{"formula": "a single Au adatom on bare RuO2(110)", "xc": "transition-state theory on RPBE with rev-vdW-DF2's prefactor", "remark": "the same calculation in r2SCAN+rVV10 missed its lab check on barriers; the search for paths was incomplete; the slab's magnetism may be an artefact; the prefactor is assumed, and may be tenfold off", "rate per path of hopping in the second easiest direction (25 °C) [s⁻¹]": 3.2e+06, "rate per path of hopping in the second easiest direction (100 °C) [s⁻¹]": 4.5e+07, "rate per path of hopping in the second easiest direction (250 °C) [s⁻¹]": 9e+08, "rate per path of hopping in the second easiest direction (400 °C) [s⁻¹]": 4.8e+09}
{"formula": "splitting of CH₃OH* into CH₃* and OH* on the Ni₂Al₃(10-11) surface with aluminum as the outermost layer", "xc": "rev-vdW-DF2", "remark": "this method missed its lab check", "activation barrier from the adsorbed reactant [eV]": 0.98, "energy of the transition state relative to the gas-phase reactant [eV]": 0.04}
{"formula": "O interstitial in amorphous In-Ga-O (In:Ga = 2:1)", "case": "site hosting a peroxide anion at net defect charge 0, cation–O distances 1.92 Å (Ga) and 2.18 Å (In) for one atom, 2.15 and 2.26 Å (both In) for the other", "xc": "HSE06 (relaxed in HSE06)", "remark": "a learned potential made the glass; not checked against measurements, and a related check on crystals missed; one site in one model", "effective correlation energy U [eV]": -0.93}
{"formula": "Br-substituted α-Al₂O₃(1-102) (initially bare, 4.1 O replaced per nm², 2 Br per replaced O)", "case": "reaction O(surface) + Br2(g) → 2 Br(surface) + 1/2 O2(g), 1.22 nm² slab cell", "xc": "RPBE//r²SCAN+rVV10", "remark": "not checked against measurements; a rebuilt layer, which a real surface needn't reach", "mean reaction energy (from zero up to this coverage) [eV]": 0.88}
{"formula": "In-Ga-Zn oxide (amorphous, 2:1:1 metal atomic ratio)", "case": "O atom (bonded to 1 In, 1 Ga and 1 Zn; 2.93 Å from the defect) at an O vacancy with one H 2.3 Å away (charge -1; as H on metal; the missing O was bonded to 1 In and 2 Ga; the metals nearest to the vacant site are Ga at 1.7 Å, In at 1.7 Å, Ga at 2.2 Å, Zn at 3.2 Å and In at 3.2 Å)", "xc": "LAK on r²SCAN geometries", "remark": "such values missed their lab check; a learned potential made the glass; it may ionize in a larger cell; metals trap two of the electrons, and in HSE06 such forms are almost never as stable as charge +1", "quadrupole coupling C_Q of ¹⁷O [MHz]": 5.53}
{"formula": "SiH₂I₂/TaSi₂(10-12) (Si termination, N(CH₃)₂ precoverage 3.9 nm⁻²)", "case": "slab cell with a surface area of 1.53 nm²", "xc": "rev-vdW-DF2", "remark": "this method missed its lab check on clean surfaces; an adsorbed state may be short-lived; it may split as it lands; it binds differently on the clean surface", "change in adsorption energy from the clean surface (positive if weaker) [eV]": 0.77}
{"formula": "rutile SnO₂", "sg": "#136", "case": "N interstitial migration, path: the lowest for long-range travel along one line, charge +1", "xc": "GGA-PBEsol", "remark": "a change of spin could lower the barrier; a rival form or path lies close; not checked against measurements", "migration volume (positive if pressure raises the barrier) [Å³]": -3.4}
{"formula": "3C-SiC", "sg": "F-43m", "case": "S on C's site, charge +1, 1 unpaired electron, no free-carrier scattering, 1e20 defects/cm³", "xc": "HSE06 (partly with r²SCAN force constants) + T-matrix and Boltzmann transport", "remark": "the same calculation in r2SCAN missed its lab check on dopants that give free carriers; the defect's scattering is probably a little low; leaves out scattering by the defect's spin or reorientation", "mean phonon-defect scattering rate (2 THz) [ns⁻¹]": 0.082, "mean phonon-defect scattering rate (3 THz) [ns⁻¹]": 0.48, "mean phonon-defect scattering rate (4 THz) [ns⁻¹]": 2.0, "mean phonon-defect scattering rate (6 THz) [ns⁻¹]": 39, "mean phonon-defect scattering rate (8 THz) [ns⁻¹]": 150, "mean phonon-defect scattering rate (12 THz) [ns⁻¹]": 73}
{"formula": "α-quartz SiO₂", "sg": "#154", "case": "Zr substitutional on Si next to a N substitutional on O, charge +2, spin 1/2, about C1 symmetry, nucleus: O with 1 Si at 1.63 Å and 1 Zr at 1.91 Å, 2.76 Å from the atom with the most spin", "xc": "HSE", "isotropic ¹⁷O hyperfine coupling a [MHz]": -4.87, "axial ¹⁷O hyperfine coupling b (A∥ = a + 2b) [MHz]": -3.16, "quadrupole coupling eQVzz/h of ¹⁷O [MHz]": -2.89, "field-gradient asymmetry η": 0.59, "net spin on the atom (in its Voronoi cell) [electrons]": 0.020, "net s spin on the atom (in its PAW sphere) [electrons]": 0.001}
{"formula": "half a monolayer of O in threefold-hollow sites on W(110), 2×1", "case": "band of the Hf-O stretch of O bonded to Hf and two W (mixed with the W-O stretch of O bonded to Hf and two W; one mode per cell) at the reacting site after the step HfCl4 → HfCl3* + Cl*, 1.1 nm² per periodic cell", "xc": "rev-vdW-DF2", "remark": "such values missed their lab check in r2SCAN+rVV10; the product may have lower forms", "harmonic wavenumber [cm-1]": 636}
{"formula": "bare Ru(0001)", "case": "surface Ru atom (bonded to H and 9 Ru, and to C of the adsorbate; level with the adsorbate-free surface's top heavy atom; one of 2 alike) beside intact adsorbed Pt(MeCp)Me3, coverage 0.99 per nm²", "xc": "RPBE ΔSCF on r²SCAN+rVV10 geometries", "remark": "its lab check passed, but had no case like this; partly dissociated, with a bond stretched by over 18%; at best metastable, as a reacted form is lower", "core-level Ru 3d5/2 binding energy (from the Fermi level, calibrated to one measured line) [eV]": 279.73, "core-level Ru 3d5/2 binding-energy shift (relative to the substrate's own line) [eV]": -0.26}
{"formula": "second intermediate in the aqueous cleavage of the Si-N bond of Si(OH)2-NH in the ring Si(OH)2NH(SiH2NH) (a cluster model of silicon nitride) by water (helped by H3PO4)", "case": "3 further explicit waters, etchant at 1 mol/L, associative path; at this point: adduct", "xc": "ωB97M-V/SMD//B3LYP-D4", "Si-N Wiberg bond order (bond to the leaving group)": 0.71, "intrinsic atomic orbital charge on the leaving N [e]": -1.20}
{"formula": "In-Ga-Zn oxide (amorphous, 1:4:1 metal atomic ratio)", "case": "O atom (bonded to 1 Ga and 2 Zn; 2.73 Å from the defect) at an O vacancy (charge +2; the missing O was bonded to 2 Ga and 1 Zn; nearest metals Ga at 2.3 Å, Zn at 2.4 Å, Ga at 2.6 Å, Ga at 3.5 Å and Ga at 3.6 Å)", "xc": "r²SCAN", "remark": "such values missed their lab check; a learned potential made the glass", "quadrupole coupling C_Q of ¹⁷O [MHz]": 5.06, "field-gradient asymmetry η": 0.49}
{"formula": "gaseous Sc(OOH)Br2", "xc": "ωB97X-D3(BJ)", "dipole moment [D]": 2.72}
{"formula": "bare Mo(110)", "case": "C atom (in C8H13Pt; bonded to H, 2 C and Pt, and to Mo of the surface) of the adsorbed product of the step Pt(MeCp)Me3 → Pt(MeCp)Me2* + Me*, coverage 0.89 per nm²", "xc": "PBEsol ΔSCF on r²SCAN+rVV10 geometries", "remark": "not checked against measurements; the product may have lower forms", "core-level C 1s binding-energy shift (relative to C bonded to H, 2 C and Pt in gaseous Pt(MeCp)Me3, C-C 1.43 Å, C-Pt 2.33 Å, after adding the adsorbate-free surface's work function) [eV]": -0.86}
{"formula": "interstitial O in amorphous In-Zn oxide (In:Zn = 5:1)", "case": "at a site where it rests at charge 0 as a peroxide ion, with O bonded to In at 2.26 Å, In at 2.33 Å, and O bonded to Zn at 2.06 Å, In at 2.29 Å, In at 2.36 Å, Fermi level at the conduction band minimum, against ½O2", "xc": "r²SCAN", "remark": "a learned potential made the glass; not checked against measurements, and a related check on crystals missed; one site in one model; includes a lasting rearrangement of the glass", "formation energy (charge -2) [eV]": -0.67}
{"formula": "amorphous Ga₂O₃ (a-Ga₂O₃)", "case": "O atom (neighbours Ga at 1.85 Å (which has 4 O), Ga at 1.88 Å (4 O), Ga at 1.92 Å (5 O)), non-defective cell, melt-quench realization 8, spectrum broadened by 1 eV, photon energies calibrated using the experimental ZnO peak", "xc": "r²SCAN with a full core hole", "remark": "such values missed their lab check; a learned potential made the glass", "onset of the O K-edge absorption (where the cross-section reaches 0.25 Mb) [eV]": 533.15, "centroid of the O K-edge absorption (over 528 to 548 eV) [eV]": 538.74, "peak energy of the O K-edge absorption (1st of 4 peaks) [eV]": 535.0, "peak energy of the O K-edge absorption (2nd of 4 peaks) [eV]": 536.3, "peak energy of the O K-edge absorption (3rd of 4 peaks) [eV]": 538.1, "peak energy of the O K-edge absorption (4th of 4 peaks) [eV]": 547.0}
{"formula": "zinc-blende AlAs", "sg": "F-43m", "case": "Al on As's site, net spin 3 μB at charge +1 and 2 μB at charge 0", "xc": "HSE", "remark": "such values missed their lab check", "relaxation energy (charge +1, from the geometry of charge 0) [eV]": 0.29, "Huang Rhys factor (charge +1, from the geometry of charge 0)": 13, "effective phonon energy (charge +1, along the +1/0 configuration coordinate) [meV]": 21, "relaxation energy (charge 0, from the geometry of charge +1) [eV]": 0.31, "Huang Rhys factor (charge 0, from the geometry of charge +1)": 12, "effective phonon energy (charge 0, along the +1/0 configuration coordinate) [meV]": 24}
{"formula": "SiCl₂F₂ surface species on NiSi(010) with Ni and Si in the outermost layer (axis lengths b < a < c)", "xc": "rev-vdW-DF2", "zero-point energy change on adsorption [eV]": 0.02, "net Bader charge on the adsorbate [e]": -0.05, "work function change on adsorption (one adsorbate per 1.16 nm²) [eV]": -0.01, "highest harmonic wavenumber of the adsorbate [cm-1]": 945}
{"formula": "bare TiN (100) substrate", "case": "In atom (bonded to 3 Cl) of intact adsorbed InCl3, θ = 0.86 nm⁻²", "xc": "RPBE ΔSCF on r²SCAN+rVV10 geometries", "remark": "not checked against measurements; partly dissociated, with a bond stretched by over 18%; a charge-transfer final state, so the main line may lie higher", "core-level In 3d5/2 binding-energy shift (relative to In bonded to 3 Cl in gaseous InCl3, after adding the adsorbate-free surface's work function) [eV]": -5.34}
{"formula": "m-HfO₂", "case": "vacancy on the O sublattice next to a Ti substitutional on Hf, O site surrounded by 3 Hf atoms averaging 2.08 Å away, m_tot(q = 0) = 2 μB, m_tot(q = -1) = 1 μB, q = -1 not in its ground-state configuration", "xc": "r²SCAN + one-dimensional multiphonon theory with HSE06 coupling", "remark": "the spin is unsure; such values missed their lab check badly, and real capture can be far faster", "direct multiphonon capture cross-section at 300 K (electron capture at charge 0) [cm²]": 4.1e-16}
{"formula": "In-Ga-Zn oxide (amorphous, 3:2:1 metal atomic ratio)", "case": "O atom (bonded to 3 In; to 4 In without the defect; 3.53 Å from the defect) at interstitial H (charge -1; as a hydroxyl; nearest metals In at 2.6 Å, Ga at 2.6 Å, In at 2.6 Å, In at 2.6 Å and Ga at 2.9 Å)", "xc": "r²SCAN", "remark": "not checked against measurements; a learned potential made the glass; it may ionize in a larger cell; metals trap two of the electrons, and in HSE06 such forms are almost never as stable as charge +1; without the cell's charged background, about 0.2 eV higher per unit of positive charge; with the core hole its sign may differ", "initial-state O 1s binding-energy shift (relative to its element's mean in the defect-free film) [eV]": -0.35, "initial-state O 1s binding-energy shift (relative to the same atom without the defect) [eV]": -0.61}
{"formula": "gaseous WO2(NMe2)", "case": "name: (dimethylamido)dioxotungsten", "xc": "G0W0@ωB97X-D3(BJ)//ωB97X-D3(BJ)", "remark": "not checked against measurements", "binding energy of occupied level 13 (counted from the highest, with levels of like energy grouped) [eV]": 16.7, "binding energy of occupied level 14 (counted from the highest, with levels of like energy grouped) [eV]": 17.1, "binding energy of occupied level 15 (counted from the highest, with levels of like energy grouped) [eV]": 21.3, "binding energy of occupied level 16 (counted from the highest, with levels of like energy grouped) [eV]": 24.0, "binding energy of occupied level 17 (counted from the highest, with levels of like energy grouped) [eV]": 27.2, "binding energy of occupied level 18 (counted from the highest, with levels of like energy grouped) [eV]": 27.9}
{"formula": "Ge-I", "case": "Te on a lattice site, q = +1, 1 unpaired spin", "xc": "GGA-PBEsol", "remark": "from a small supercell, whose images affect the defect strongly; the host's gap nearly or wholly closes in this functional", "on-site force constant of Te (softest direction) [eV/Å²]": 7.1, "on-site force constant of Te (intermediate direction) [eV/Å²]": 7.1, "on-site force constant of Te (stiffest direction) [eV/Å²]": 7.5}